HLE17 gives a sheet of ordered GeSe₀.₅Te₀.₅ (isotropic in-plane strain of +0.75%) (remark: doubtful) an ionization potential of 5.5 eV.
r²SCAN gives a sheet of Cl₂NbSe₂ (-2% in-plane uniaxial strain perpendicular to the shortest lattice vector) an ionization potential of 5.5 eV.